{"formula": "reaction Al(dmap)Cl2* → Al(dmap)Cl* + Cl* on Al-terminated Ni2Al3(10-11)", "case": "dmap: 1-dimethylamino-2-propoxide", "xc": "optB88-vdW//rev-vdW-DF2", "remark": "the same calculation in rev-vdW-DF2 missed its lab check", "intrinsic activation energy of the surface step, from the adsorbed reactant [eV]": 0.07, "TS energy vs. gas-phase reactant [eV]": -2.12}
{"formula": "the reaction CH3OH* → CH2OH* + H* on Ru(10-15) precovered with 2.2 tmm per nm²", "case": "1.35 nm² cell, tmm: trimethylenemethane", "xc": "rev-vdW-DF2", "remark": "this method missed its lab check on clean surfaces' barriers; the layer rearranges into a lower form than its reference; the layer has a lower arrangement that the search missed; the barrier may be far too high, as the path may not begin at the reactant's lowest pose; counts from the reactant's rearranged layer; the top may be too high, as its layer is in a higher form than the reactant's; the search may have missed a lower arrangement of the layer", "intrinsic activation energy of the surface step, from the adsorbed reactant [eV]": 0.64, "reverse barrier referenced to the products adsorbed separately [eV]": 0.92}
{"formula": "reaction Ir(cod)(Cp)* → Ir(cod)* + (Cp)* on Ir(211)", "case": "cod: 1,5-cyclooctadiene", "xc": "RPBE//rev-vdW-DF2", "remark": "an adsorbate's ring lies on the surface, and has nearly left its metal; the path may rise further; only an estimate, as no saddle converged", "intrinsic activation energy of the surface step, from the adsorbed reactant [eV]": 1.20}
{"formula": "reaction Ti(N(CH3)2)2Cl2* → Ti(N(CH3)2)2Cl* + Cl* on Al-terminated γ-TiAl(110) precovered with 7.3 Cl per nm²", "case": "cell cross-section 1.37 nm^2", "xc": "r2SCAN+rVV10//rev-vdW-DF2", "remark": "the same calculation in rev-vdW-DF2 missed its lab check on clean surfaces' barriers; the surface itself rearranges; the layer rearranges into a lower form than its reference; the layer has a lower arrangement that the search missed; the saddle has no imaginary mode on a rigid slab; counts from the reactant's rearranged layer; the top may be too high, as its layer is in a higher form than the reactant's; the search may have missed a lower arrangement of the layer; may include a further rebuilding of the surface; the layer is metastable; the slab's lower magnetic state isn't used", "intrinsic activation energy of the surface step, from the adsorbed reactant [eV]": 0.42}